r2SCAN meta-GGA predicts that interstitial Ba in amorphous SiO<sub>2</sub> (charge +2, mean over cells) (remark: a learned potential made the glass) has a QTAIM charge of Ba at the transition state of migration of 1.75 e, a total magnetic moment at the transition state of migration of 0 μB, a closest-atom distance from Ba in the transition-state configuration for migration of 2.59 angstrom and a saddle-point strain energy of the amorphous network during migration of 1.45 eV.